Formula  Symmetry  Case  Theory  Remark  Result
Sr5Ca2  C2/m  La substituting for Ca, 1 in 8  r²SCAN  -  density of states within about 0.4 eV of the Fermi energy 1.262 states/eV per atom
VMoF6  #148  neutral Mo-on-vanadium antisite defect (Mo_V), 32-atom simulation cell  PBEsol+U  -  cell spin magnetic moment 21 μB; maximum atom-resolved spin moment 2.557 μB
La5InSe4  #87  -  GGA-PBEsol  -  density of states within about 0.2 eV of the Fermi energy 0.495 states/eV per atom; modulus of rigidity (Hill average) 33.11 GPa; E_Hill 85.39 GPa; c11 147.1 GPa; c12 37.95 GPa; c13 17.68 GPa
Ti2WSi2  -  film, in (101) orientation,, with a thickness of about 11 Å, orientation given in the ordered crystal's own axes  DFT-LDA  -  electron work function 4.19 eV
Cd3ZnSe2Te2  #25  -  r²SCAN  -  cell length a 4.384 Å; unit-cell parameter b 4.414 Å; lattice constant c 12.51 Å
Cu3GeO4  Pmn21  -  GGA-PBEsol  without LO-TO splitting  top zone-centre optical mode 714 1/cm
Rb2TeO2F4  -  film, in (110) orientation,, approximately 10 Å in thickness, {10-10}-oriented in the parent hexagonal frame, thallium in place of the outermost rubidium  HISS  -  calculated lowest direct bandgap 5.231 eV
BaPbUCoO6  #216  -  PBEsol+SOC  -  maximum atom-resolved spin moment 2.448 μB; largest absolute orbital contribution to an atom's magnetic moment 0.226 μB